First-principles data

formula & space group & system & functional & remark & surface formation energy [J/m2] \\
\hline
TiNbO4 & I-4m2 & (100) surface, 5.9 Å film & GGA-PBEsol & - & 0.8 \\
ferroelectric LiNbO$_3$ & R3c & (11$\bar{2}$0)-oriented surface, d$_{slab}$ = 5.1 Å & GGA-PBE & doubtful: it includes the strain energy of another functional's geometry & 0.8 \\
SnGeTe2 & Cm & (010) surface, 8.6 Å film & GGA-PBEsol & - & 0.3 \\
TaNbC$_2$ & P$\bar{3}$m1 & (10$\bar{1}$0)-oriented surface, d$_{slab}$ = 16.2 Å & r2SCAN+SOC & doubtful: it includes the strain energy of another functional's geometry & 2.2 \\